Computed values

Formula	Space group	System	Theory	Remark	Result
PbS<sub>2</sub> (lead(IV) sulfide)	I4/mcm, no. 140	+3.6% uniaxial strain parallel to [100]	DFT-LDA	-	volume 22 Å³/atom
MgWPd<sub>6</sub>	P4/mmm, no. 123	-	HSE06 hybrid DFT	-	formation energy -0.4 eV/atom
MgCu2SiSe3Te	Cm	-	r2SCAN meta-GGA	-	lowest optical phonon at the zone centre (negative if imaginary) 56.90 cm⁻¹
Cd<sub>4</sub>MgZnSe<sub>5</sub>Te	Cm, no. 8	-3% (001) biaxial strain	r2SCAN meta-GGA	without LO-TO splitting	highest zone-center phonon 314 cm-1
SmGaSe<sub>2</sub>	Pm, no. 6	-	HSE06 hybrid DFT	-	magnetic moment 1.3 μB/atom
K<sub>2</sub>Te (potassium telluride)	Fm-3m, no. 225	+1.5% uniaxial strain parallel to [001]	DFT (PBEsol)	-	lowest optical phonon at the zone centre (negative if imaginary) 103.1 cm⁻¹
Sc<sub>3</sub>Pd<sub>2</sub>Ni	P4/mmm, no. 123	-2% uniaxial strain parallel to [110]	DFT-LDA	-	density of states within about 0.2 eV of the Fermi level 0.638 states/eV per atom; uniaxial stress, positive in tension -2.555 GPa
Cr<sub>8</sub>NiPd	Cmmm, no. 65	-	DFT-LDA	-	calculated band gap 0.0 eV